First-principles data

disilicon dinitride oxide, Si primary knock-on atom (PKA), sinoite structure with axes ordered c < b < a, struck atom with 3 N and 1 O neighbours, 200-atom supercell at 0 K, kicked along [-0.25 0.69 1], 46° from pointing at a bonded neighbour, on a path that misses the O atom 3.3 Å ahead by 0.5 Å; r2SCAN molecular dynamics; maximum kinetic energy of any atom other than the PKA at a recoil energy of 11.9 eV 1.9 eV; maximum kinetic energy of any atom other than the PKA at a recoil energy of 14.3 eV 1.8 eV; maximum kinetic energy of any atom other than the PKA at a recoil energy of 17.2 eV 1.5 eV; maximum kinetic energy of any atom other than the PKA at a recoil energy of 20.6 eV 1.8 eV; maximum kinetic energy of any atom other than the PKA at a recoil energy of 24.8 eV 2.3 eV; maximum kinetic energy of any atom other than the PKA at a recoil energy of 29.7 eV 2.8 eV